At the LAK on r²SCAN geometries level, a Zn atom (bonded to 4 O; 3.97 Å from the defect) at an O vacancy (charge 0; the missing O was bonded to 2 In and 1 Ga; nearest metals Ga at 1.8 Å, In at 1.8 Å, In at 2.7 Å, Ga at 2.9 Å and Zn at 3.3 Å) in low-density a-InGaZnO₄ (ρ = 5.53 g/cm³) (remark: such values missed their lab check; a learned potential made the glass) shows a nuclear quadrupole coupling constant C_Q of ⁶⁷Zn of -27.6 MHz.
According to PBE0-D3(BJ), the gas-phase reaction Mg(iBu)2 → Mg(iBu) + iBu has a r(Mg-C), leaving ligand, reactant geometry of 2.110 angstrom, a cumulative Wiberg-Mayer bond order of the leaving ligand to the remaining fragment of 0.48, a relaxed force constant of the bond that breaks of 146 N/m, a Bader charge of the leaving ligand in the reactant of -0.77 e and a ΔE_elec for dissociation into unrelaxed fragments of 277 kJ/mol.
According to HSE, a Ge dopant on a Ga site neighboring a Ga vacancy (GeGa–VGa) in GaN (in its lowest form at each charge) (remark: its two charges lie on unlike sites or axes; not checked against measurements) has a (0/−1) defect level above the top of the valence band of 1.51 eV, a pressure coefficient of the (0/-1) transition level relative to the valence band maximum of -1 meV/GPa and a pressure coefficient of the energy separation from the (0/-1) level up to the CBM of 39 meV/GPa.
According to rev-vdW-DF2, ScCp2Cl adsorbed on Sc/Si-terminated ScSi(010) (axes c < a < b) has a longest C-C bond length in the adsorbate of 1.45 angstrom and a Sc–Cl bond length in the adsorbate of 2.64 angstrom.
According to RPBE//r²SCAN+rVV10, the etch step (*Si)2SiF2 + HF(g) + HF(g) → (*Si)SiF3 + *SiH + HF(g) (HF breaking the Si-Si back bond, with a second HF as the proton's relay; once the site has reacted with 1 HF) on Si(100)-(2×1) surface with every surface dimer terminated by one H per atom (1.18 nm² cell) (remark: not checked against measurements) has a total co-adsorption energy of the two molecules in the initial state, negative for binding of -0.17 eV.
At the RPBE level, boundary diffusion of N in fcc Rh along the Σ11 (113)[11̄0] symmetric tilt boundary (remark: the same calculation in r2SCAN missed its lab check) shows an energy of substitutional N relative to the lowest-energy N configuration there of 0.93 eV and a ΔE(N_i) relative to the most stable N state there of 0.00 eV.
At the HSE06-D3(BJ)//r²SCAN+rVV10 level, the reaction O-H* + HfCl4 → O-HfCl3* + HCl at a full inhibitor layer of aniline (bound by aniline + OH* → C6H6N* + H2O; 3.9 per nm²), less one molecule per cell, on a-Ta₂O₅ with an OH site density of 4.7 sites/nm² (1.27 nm² cell) (remark: not checked against measurements; one patch of a glass that a learned potential made; the slab has a lower form) shows a transition-state level, with the zero of energy at the separated reactants of -0.32 eV, an energy barrier with respect to the adsorbed state of 0.94 eV, a transition-state energy difference between the inhibited and uninhibited surfaces (inhibited − uninhibited, each at its best site) of 1.24 eV, a reaction energy with the products still adsorbed, referenced to the separated reactants of -0.77 eV and an overall reaction energy, separated reactants to separated products of -0.60 eV.
According to HSE06 on r²SCAN+rVV10 geometries, Ce-doped monoclinic HfO₂ (P21/c) with 6.25% of cation sites substituted (stress-free, one quasi-random Hf30Ce2O64 cell) (remark: not checked against measurements) has an energy relative to the polar orthorhombic Pca2_1 phase of -56.1 meV per formula unit.
According to r²SCAN+rVV10, a shorted capacitor of wurtzite Al0.67Sc0.33N (0001) between Ta(110) electrodes (8 cation planes thick, ordered alloy with zigzag chains of the rarer cation, bcc Ta strained to fit the film, single domain) (remark: not checked against measurements) has a bulk ⟨Δz⟩ (mean out-of-plane polar cation–anion offset) of 0.50 angstrom.
At the r²SCAN-D4//PBE0-D3(BJ) level, gaseous MoBr3 shows an E_BS(M_S = 1/2) − E(S = 3/2) of 52.8 kJ/mol.
At the r²SCAN+rVV10 level, NH₃ adsorbed on an α-cristobalite SiO₂(101) slab carrying 4.9 NH₂ per nm² (coverage 0.61 per nm², intact) (remark: not checked against measurements; the surface is metastable, as it has a lower form) shows an adsorption energy (negative if bound) of -0.42 eV.
According to PBEsol on r²SCAN+rVV10 geometries, Al_Hf–V_O pair at the 180° (010) DW in polar o-phase Hf₀.₅Zr₀.₅O₂ (Pca2_1) (with the tetragonal pattern kept and the polar layers in register, cations ordered in planes that alternate along c, charge +1, defect at (0, 0, 0) and (0.25, -0.25, 0.25) of the non-polar parent's cell, 3-fold O site, one defect per 53 Å² of wall) (remark: not checked against measurements; the defect partly reverses its neighbours; the wall slides freely from some places; uncorrected for its images' field, which can attract the wall) has an E_bind (defect–wall, positive when attractive) of 0.284 eV.